interstitial H in amorphous InGaZnO4, mean over 4 sites with 1 In + 1 Ga around the site
functional: HSE
remark: a learned potential made the glass; not checked against measurements; in r2SCAN it would probably ionise first at some sites; a larger cell would probably lower r2SCAN's barrier at most sites
E_a,min of the single hop from H on metal to hydroxyl, q = -1: 1.18 eV